{"compound": "In2SnSe", "space_group": "I-42d", "system": "neutral In vacancy, In-rich", "method": "r²SCAN+rVV10", "defect formation energy [eV]": 1.51}